Calculated properties

PBEsol ΔSCF on r²SCAN geometries gives Y replacing Ca in cubic CaF2 [Fm-3m] (charge +1, atom: F with 1 Y at 2.28 Å and 3 Ca at 2.41 to 2.42 Å, 2.3 Å from the defect) (remark: such values missed their lab check, which had only other elements) a F 1s core-level binding energy shift from the defect-free crystal of 0.94 eV. PBEsol ΔSCF on r²SCAN+rVV10 geometries gives an F atom (bonded to Si of the surface) of reacted NF3 (split into CH3F2N (with CH3 from the slab, with no bond to the surface) and F (on Si)) on α-cristobalite SiO2(101) surface with 4.9 Si-CH3 groups per nm² (coverage 0.61 × 10¹⁴ cm⁻²) (remark: not checked against measurements; other products may be lower) a chemical shift ΔE_b of the fluorine 1s binding energy relative to fluorine bonded to nitrogen in NF3 vapour of -3.28 eV.